r²SCAN predicts that triclinic TiV47Ga15BC16 (space group P1, triclinic) has a K_0 of 197 GPa.

r²SCAN predicts that orthorhombic Sc2TaN3 (space group Pnma, orthorhombic) has a K_0 of 263 GPa.

r²SCAN gives Li17MnN6 (space group Immm) a K_0 of 57 GPa.

r²SCAN gives Zn2Ti3O8 (space group Cmc21) a K_0 of 159 GPa.